According to DFT (LDA), neutral copper in an interstitial position (Cu(i)) in In7P3As4 [Imm2, orthorhombic] (cell size N_atoms = 28) has a theoretical energy of the lowest unoccupied state relative to the highest occupied state of 0.000 eV. At the HSE12+SOC level, InGaAsSb [P222_1, orthorhombic] shows a theoretical band gap Eg of 0.2 eV. At the HISS level, Mg5PdIn [P4/mmm, tetragonal] shows a D(E) averaged from about 0.4 eV below to about 0.4 eV above EF of 0.293 states/eV per atom. According to N12-SX, Rb2HgGeSe4 (100) [I-4, tetragonal] (film 3.9 angstroms in thickness) has an electron affinity χ of 3.2 eV. At the TM level, a (100) film of Pd2AuIn2 (~11 Å thick, indexed on the ordered crystal's axes) shows a D(E) averaged from about 0.2 eV below to about 0.2 eV above EF of 0.368 states/eV per atom. At the TASK level, RaSr2Cd6As6 [P-31m, trigonal] shows a conduction-band effective mass of 0.16 m₀. At the DFT (r2SCAN) level, Ti substituting for Y in YGaN2 [P3m1] (1 in 9) shows a theoretical max. energy gap near EF of 1.248 eV and a theoretical energy of the lowest unoccupied state relative to the highest occupied state of 0.000 eV. At the HISS level, the (001) surface of In2GaAlSe6 [C2/c] (5.3 Å film) (remark: doubtful: it includes the strain energy of another functional's geometry) shows a surface energy of 0.1 J/m^2. According to DFT (LDA), oxygen-site arsenic (AsO) (4-fold site) in Ba2LaTaO6 [C2/m, monoclinic] (1 of 24 replaced) has a total magnetization of the cell of 1 μ_B and a maximum local spin moment of 0.307 μ_B. According to DFT (PBEsol), neutral antisite titanium on the silicon sublattice (TiSi) (site 2 of 2) in Ti2Si2MoC5 [R3m, rhombohedral] (cell size N_atoms = 40) has a D(E) averaged from about 0.4 eV below to about 0.4 eV above EF of 0.319 states/eV per atom. According to DFT (PBEsol), a neutral vacancy on the germanium sublattice (VGe) (next to 2 Co and 2 Ru) in La2Co3RuGe4 [P-4m2, tetragonal] (cell size N_atoms = 30) (remark: doubtful) has a total magnetization of the cell of 2.347 μ_B. According to MS-PBEl, Pd3In (0001) [P6_3/mmc, hexagonal] (film 15.9 angstroms in thickness) (remark: doubtful) has a D(E) averaged from about 0.2 eV below to about 0.2 eV above EF of 0.841 states/eV per atom. At the DFT (PBEsol) level, titanium-site phosphorus (PTi) in columbite TiO2 (1 of 16 replaced) shows a substitutional energy of 4.6 eV. According to SevenNet-l3i5 (machine-learned potential), Sr2PbSnO [P4/mmm, tetragonal] has a ΔHf of -1.2 eV atom⁻¹. At the hybrid DFT (HSE06) level, a neutral vacancy on the bromine sublattice (VBr) in a sheet of Ac2SiBr2 (cell size N_atoms = 35) (remark: doubtful) shows a total magnetization of the cell of 1 μ_B. According to DFT (r2SCAN), a neutral vacancy on the indium sublattice (VIn) (site 1 of 3) in In3Ga4AsSb6 [Cm, monoclinic] (cell size N_atoms = 42) has a mean radial displacement of the defect's first coordination shell (positive outward) of -0.481 Å and a maximum host-atom displacement Δr_max of 0.507 Å.